Within r2SCAN+rVV10, a 5-atom Zn cluster on bare GaAs(110) (lowest heaped or upright form) is found to have a r$_{min}$(Zn-Zn) within the cluster of 2.50 Å, a shortest distance to a surface Ga atom of 2.45 Å, a Q$_{Bader}$ of the cluster of 0.89 e, a Σm_Hirshfeld over the cluster atoms (spin only) of 0.0 Bohr magnetons and a cluster–support adhesion energy, E$_{adh}$ (gas-phase cluster fixed in the adsorbed geometry as reference, positive for binding) of 4.62 eV. Zn_4 on O-terminated TiN(111), O filling every site of the next N layer (lowest heaped or upright form) was studied in r2SCAN+rVV10 (remark: an idealized termination), where its r$_{min}$(Zn-Zn) within the cluster equals 2.36 Å, its shortest distance to a surface O atom equals 2.09 Å, its Q$_{Bader}$ of the cluster equals 1.58 e, its Σm_Hirshfeld over the cluster atoms (spin only) equals 0.0 Bohr magnetons and its cluster–support adhesion energy, E$_{adh}$ (gas-phase cluster fixed in the adsorbed geometry as reference, positive for binding) equals 3.39 eV.